Calculated properties

formula; symmetry; system; method; mean in-plane tensile surface stress [N/m]
CaNi2Si; P63/mmc; (10-10) surface, ending in half a plane of Si over CaNi2; r2SCAN meta-GGA; -0.1
Y11Ni4In9; Cmmm; (100) surface, ending in 2 In (out of Ni2In2) over half a plane of Y, Y, 2 Ni (out of Ni2In2) and 2 In; r2SCAN meta-GGA; 0.4
NbV2B4(011) surface; Immm; top layer a half layer of Nb, then V; r2SCAN meta-GGA; 2.3
Yb2GeSe4(10-2) surface; P2_1/m; top layer Se, then a half layer of Yb, a half layer of Yb, Se and Ge; r²SCAN+rVV10; 1.3
BiIn3Te2(110) surface; I4/mmm; top layer BiIn3Te2, then BiIn3Te2; r²SCAN+rVV10; 0.8
Y12Ni6Pb(100) surface; Im-3; top layer Ni, then 4 Y and Y4Ni4Pb; r2SCAN meta-GGA; 0.5
HgGeSe(100) surface; P2_1/m; top layer Hg, then Se; r²SCAN+rVV10; 0.8
Sr2SnGeTe4; P2/m; (001) surface, ending in half a plane of SnGe over 2 Te; r²SCAN+rVV10; 0.0
Li3Al2(01-12) surface; R-3m; top layer a half layer of Li, then Li and Al; r2SCAN meta-GGA; 0.3
Sr3SnS4(100) surface; I4/mmm; top layer Sr3SnS4, then Sr3SnS4; r²SCAN+rVV10; 0.7
rock-salt LaTe; Fm-3m; (111) surface, ending in half a plane of Te over La; r²SCAN+rVV10; 0.7
LaPt2In7(103) surface; I4/mmm; top layer a half layer of La, then In; r2SCAN meta-GGA; 1.1
LaInPO(0001) surface; R-3m; top layer O, then La; r2SCAN meta-GGA; 3.4
LaNi2Rh3(0001) surface; P6/mmm; top layer a half layer of LaNi2, then 3 Rh; r2SCAN meta-GGA; 1.7
GeS(101) surface; P4/nmm; top layer S, then Ge; r²SCAN+rVV10; 1.4
HfRh(110) surface; Pm-3m; top layer HfRh, then HfRh; r2SCAN meta-GGA; 3.2
Tb3NiSi2(001) surface; Pnma; top layer Tb, then Si; r2SCAN meta-GGA; 1.0
Ir2S3(001) surface; Pbcn; top layer a half layer of S, then S and Ir; r2SCAN meta-GGA; 2.4
Ba2IrPtZn6(111) surface; Fm-3m; top layer a half layer of Pt, then BaZn3; r2SCAN meta-GGA; 0.3
Y2Pt(010) surface; Pnma; top layer Y2Pt, then Y2Pt; r2SCAN meta-GGA; 0.2
boron carbide (B13C2); -; (10-11) facet, top layer a half layer of B, then C; r2SCAN meta-GGA; 1.0
rock-salt ThC(100) surface; -; top layer ThC, then ThC; r2SCAN meta-GGA; 3.1
Ba2TeSe; R-3m; (10-14) surface, ending in Ba2TeSe over Ba2TeSe; r²SCAN+rVV10; 0.6
La3NiPd(100) surface; C2/m; top layer La, then Pd; r2SCAN meta-GGA; 0.3
DyCuPb(10-10) surface; P6_3mc; top layer a half layer of Dy, then CuPb; r2SCAN meta-GGA; -0.2
4M-YSeF(012) surface; -; top layer F, then Se; r2SCAN meta-GGA; 1.3
Sn(SCN)F; Pnma; (011) surface, ending in S over C; r²SCAN+rVV10; 0.2
Gd3Ir(001) surface; Pnma; top layer Ir, then Gd; r2SCAN meta-GGA; -0.5
BaGaAlTe4(110) surface; P4/nbm; top layer a half layer of Ba, then Te; r²SCAN+rVV10; -0.1
CaCuP(10-12) surface; P6_3/mmc; top layer CuP, then 2 Ca; r2SCAN meta-GGA; 0.0
orthorhombic Cr2B(111) surface; -; top layer Cr, then 2 Cr; r2SCAN meta-GGA; -1.2
YMo6Se8(11-20) surface; R-3; top layer a half layer of Se, then a half layer of Se and Mo; r2SCAN meta-GGA; 1.1